Computed values

Q: What does PBE give for S₄TiZr (space group #59) (remark: doubtful)?
A: The c lattice constant is 17.32 Å.

Q: What does r²SCAN+D3(BJ) give for a HfO₆SnSr₂(100) slab (space group #87) (11.3 Å film)?
A: The calculated band gap is 3.3 eV.

Task: estimate the PBEsol result for HfO₄Sn (space group #65).
Answer: formation energy from the elements -2.7 eV/atom

Q: What does PET-OMat-S+D3(BJ) (machine-learned potential) give for a W-for-Zr substitution (W_Zr) (6-fold site) in eta-NRu₂Zr₄ (1 in 16)?
A: The ΔE_sub is 0.6 eV.

Task: estimate the PBEsol result for Hf₂N₆NbTaZr₂ (space group #5).
Answer: formation energy from the elements -1.7 eV/atom

Q: What does PBEsol give for the (10-10) surface of wurtzite InP (space group P63mc) (7.2 Å film)?
A: The surface formation energy is 0.6 J m⁻².
Experiment gives InP (F-43m) a surface energy of 0.86 J/m² ((110) face, fracture surface energy).

Q: What does rev-vdW-DF2 give for AgIn₂Li (space group #123)?
A: The density of states within about 0.4 eV of the Fermi energy is 0.338 states/eV per atom.

Task: estimate the PBE+D3(BJ) result for an I-for-Se substitution (I_Se) (next to 6 Bi) in Bi₃InS₃Se₃ (space group #8) (1 in 9).
Answer: calculated largest eigenvalue gap in the neighborhood of the Fermi level 0.460 eV and calculated E_gap (HOMO-LUMO) 0.000 eV